DFT results

Task: estimate the r2SCAN+rVV10 result for the (10-13) face of ZrTiAl (space group P6₃/mmc).
Answer: vacuum work function 3.9 eV

Task: estimate the HSE06 hybrid DFT result for Sr7NiRh8Te8O48 (space group P1) (remark: the magnetic order is undecided).
Answer: magnetic moment 0.1 μ_B/atom

Task: estimate the HSE06 hybrid DFT result for CaGa₂As₂O₇ (space group R32).
Answer: calculated energy gap 5.3 eV

Q: What does r2SCAN meta-GGA give for the (010) face of Ca₂Zn₅Si (space group Amm2)?
A: The γ_surf is 1.0 J/m^2.